Computed values

Calculations on Ni_Ir at the Σ3 (112)[1-10] STGB in CsCl-type IrAl (one solute atom per 0.88 nm²) with DFT-r2SCAN (remark: not checked against measurements) yield a Rice-Wang change in cleavage work per impurity atom (negative when embrittling), impurity at its minimum-energy site on either cleaved surface of -0.22 eV, a solute-induced change in work of separation, with the solute at its most stable site on either fracture surface of -0.04 J/m² and a free-surface segregation energy ΔE_seg^FS in IrAl, relative to the solute on a substitutional bulk site, for the most stable site on either fracture surface (negative = segregation favored) of -0.54 eV.
With RPBE, we obtain for Pt at the Cu(111)‖3C-SiC(111) coincidence interface, SiC being Si-terminated (one solute atom per 0.72 nm², matched at 13:9 surface cells, rotated by 13.9°, SiC strained by -1.4% and -1.4%) (remark: the same calculation in r2SCAN missed its lab check; an idealized interface, with no sites tried inside the SiC; the conductor would break within itself first) an effect of solute on work of separation, per solute atom, Rice-Wang (positive = cohesion-enhancing, negative = embrittling), Cu-side fracture surface carrying the solute of 0.40 eV.
Calculations on Sb_Si at the coincidence interface of tetragonal MoSi2(110) with wurtzite AlN(000-1) terminated by N (one solute atom per 0.71 nm², matched at 4:9 surface cells, rotated by 0.1°, AlN strained by -2.8% and -3.1%) with DFT-PBEsol (remark: the same calculation in r2SCAN missed its lab check; an idealized interface, with no sites tried inside the AlN; may depend strongly on the coverage; the conductor would break within itself first; the fracture surfaces are metastable) yield a Rice-Wang change in cleavage work per impurity atom (negative when embrittling), impurity left on the MoSi2 side of the cleaved interface of -1.96 eV.
With DFT-PBEsol, we obtain for Al-site Mn at the commensurate NiAl(110)/TaN(0001) heterointerface, with TaN in the WC structure type and Ta-terminated (one solute atom per 1.51 nm², matched at 13:20 surface cells, rotated by 16.1°, TaN strained by 1.5% and -0.6%) (remark: the same calculation in r2SCAN missed its lab check; an idealized interface, with no sites tried inside the TaN; the conductor would break within itself first) a Rice-Wang change in cleavage work per impurity atom (negative when embrittling), impurity left on the NiAl side of the cleaved interface of 0.41 eV.
Calculations on interstitial N at the metastable form of the coincidence interface of Al-terminated θ-CuAl2(001) with Ta-terminated WC-type TaN(0001) (one solute atom per 1.08 nm², matched at 3:15 surface cells, rotated by 15°, TaN strained by 0.1% and -3.7%) with DFT-PBEsol (remark: the same calculation in r2SCAN missed its lab check; an idealized interface, with no sites tried inside the TaN; the clean interface may be only metastable; it's nearly two separate defects in one place; may depend strongly on the coverage; the conductor would break within itself first; the fracture surfaces are metastable) yield a Rice-Wang change in cleavage work per impurity atom (negative when embrittling), impurity left on the TaN side of the cleaved interface of -0.85 eV.
Calculations on the Cl-for-Si substitution at the coincidence interface of Ta-terminated TaN(0001) (WC structure type) on Pnma NiSi(010) (one solute atom per 1.42 nm², matched at 5:19 surface cells, rotated by 7.4°, TaN strained by 3.5% and -3%) with DFT-PBEsol (remark: the same calculation in r2SCAN missed its lab check; an idealized interface, with no sites tried inside the TaN; the conductor would break within itself first) yield a Rice-Wang change in cleavage work per impurity atom (negative when embrittling), impurity left on the NiSi side of the cleaved interface of -2.57 eV.
With r2SCAN+rVV10, we obtain for Mn at the coincidence interface of Cu(111) with two sheets of 2H-MoS2 (one solute atom per 1.04 nm², matched at 19:12 surface cells, rotated by 6.6°, MoS2 strained by -0.2% and -0.2%) (remark: the same calculation in r2SCAN missed its lab check; an idealized interface, with no sites tried inside the MoS2) an effect of solute on work of separation, per solute atom, Rice-Wang (positive = cohesion-enhancing, negative = embrittling), Cu-side fracture surface carrying the solute of -0.09 eV and a change in work of separation per unit area (solute on the Cu fracture surface) of -0.01 J/m².
With DFT-PBEsol, we obtain for Mn_Al at the CSL interface between NiAl(110) and wurtzite AlN(000-1) with N termination of the AlN (one solute atom per 0.93 nm², matched at 8:11 surface cells, rotated by 12.4°, AlN strained by 3.7% and -2.7%) (remark: the same calculation in r2SCAN missed its lab check; an idealized interface, with no sites tried inside the AlN; the conductor would break within itself first) a Rice-Wang change in cleavage work per impurity atom (negative when embrittling), impurity left on the NiAl side of the cleaved interface of 0.08 eV.
With RPBE, we obtain for As at the Cu/β-Si3N4 coincidence phase boundary, (111) plane of Cu against (0001) plane of β-Si3N4 (one solute atom per 0.50 nm², matched at 9:1 surface cells, rotated by 0°, Si3N4 strained by -0.3% and -0.3%) (remark: the same calculation in r2SCAN missed its lab check; an idealized interface, with no sites tried inside the Si3N4; the conductor would break within itself first; the fracture surfaces are metastable) an effect of solute on work of separation, per solute atom, Rice-Wang (positive = cohesion-enhancing, negative = embrittling), Cu-side fracture surface carrying the solute of -0.79 eV.
Calculations on interfacial V in the Cu(111)/N-TiN(111) coincidence interface (N-terminated TiN) (one solute atom per 0.66 nm², matched at 4:3 surface cells, rotated by 30°, TiN strained by -2.4% and -2.4%) with DFT-PBEsol (remark: the same calculation in r2SCAN missed its lab check; an idealized interface, with no sites tried inside the TiN; the two sides sheared, so it depends on the coverage) yield an effect of solute on work of separation, per solute atom, Rice-Wang (positive = cohesion-enhancing, negative = embrittling), Cu-side fracture surface carrying the solute of 2.49 eV.
Calculations on interfacial O in the Ir(111)/N-TiN(111) coincidence interface (N-terminated TiN) (one solute atom per 1.02 nm², matched at 16:13 surface cells, rotated by 13.9°, TiN strained by 0.8% and 0.8%) with DFT-r2SCAN (remark: this method missed its lab check; an idealized interface, with no sites tried inside the TiN) yield a Rice-Wang change in cleavage work per impurity atom (negative when embrittling), impurity left on the TiN side of the cleaved interface of -0.17 eV and an areal change in work of separation caused by the solute (negative if embrittling), solute on the TiN fracture surface of -0.03 J/m².
Calculations on Pb at the Σ5 (310)/[001] symmetric tilt GB in body-centred cubic Mo (one solute atom per 0.78 nm²) with DFT-PBEsol (remark: only its sign in r2SCAN was checked against measurements) yield a Rice-Wang change in cleavage work per impurity atom (negative when embrittling), impurity at its minimum-energy site on either cleaved surface of -2.98 eV.
Calculations on Ga at the Cu/TaN coincidence phase boundary, (111) plane of Cu against the Ta-terminated (0001) plane of WC-type TaN (one solute atom per 0.66 nm², matched at 4:3 surface cells, rotated by 30°, TaN strained by -0.6% and -0.6%) with DFT-PBEsol (remark: the same calculation in r2SCAN missed its lab check; an idealized interface, with no sites tried inside the TaN; the conductor would break within itself first) yield a Rice-Wang change in cleavage work per impurity atom (negative when embrittling), impurity left on the TaN side of the cleaved interface of 0.16 eV.
Calculations on H at the Σ13 (510) symmetric tilt grain boundary about [001] in bcc W (one solute atom per 0.77 nm²) with RPBE (remark: only its sign in r2SCAN was checked against measurements) yield a Rice-Wang change in cleavage work per impurity atom (negative when embrittling), impurity at its minimum-energy site on either cleaved surface of -0.63 eV.
Calculations on Ru substituting for W at the coincidence interface of tetragonal WSi2(110) with Ta-terminated WC-type TaN(0001) (one solute atom per 0.71 nm², matched at 4:9 surface cells, rotated by 0.2°, TaN strained by 3.1% and 2.3%) with DFT-r2SCAN (remark: this method missed its lab check; an idealized interface, with no sites tried inside the TaN; the host has moments that may be an artifact; the conductor would break within itself first) yield a Rice-Wang change in cleavage work per impurity atom (negative when embrittling), impurity left on the WSi2 side of the cleaved interface of -0.59 eV and an areal change in work of separation caused by the solute (negative if embrittling), solute on the WSi2 fracture surface of -0.13 J/m².
With DFT-r2SCAN, we obtain for As substituted for Si at the coincidence interface of tetragonal MoSi2(110) and the TiN(001) surface (one solute atom per 1.06 nm², matched at 6:12 surface cells, rotated by 1.7°, TiN strained by 2.7% and -3.8%) (remark: this method missed its lab check; an idealized interface, with no sites tried inside the TiN) a Rice-Wang change in cleavage work per impurity atom (negative when embrittling), impurity left on the TiN side of the cleaved interface of 0.99 eV and an areal change in work of separation caused by the solute (negative if embrittling), solute on the TiN fracture surface of 0.15 J/m².